Computed values

crystal  symmetry  system  theory  result
hexagonal GaI₃O₉  P6₃  -  DFT (r2SCAN)  largest ωLO among the polar modes 843 1/cm
3C-RuBaO₃  -  -  DFT (r2SCAN)  one-dimensional rms displacement of Ba atoms at 0 K 0.034 Å; one-dimensional rms displacement of Ru atoms at 0 K 0.029 Å; one-dimensional rms displacement of O atoms at 0 K 0.060 Å
triclinic SeS  P1  electrons  r²SCAN + spin-orbit coupling  maximum power factor divided by relaxation time at 300 K 13 ×10¹⁰ W/(m K² s); maximum power factor divided by relaxation time at 600 K 40 ×10¹⁰ W/(m K² s); maximum power factor divided by relaxation time at 900 K 61 ×10¹⁰ W/(m K² s)
MgZnSe2  P3m1  at 300 K  r²SCAN+rVV10  upper cut-off frequency enclosing 50% of the integrated spectral thermal conductivity κ(ω) 51 1/cm; upper cut-off frequency enclosing 90% of the integrated spectral thermal conductivity κ(ω) 93 1/cm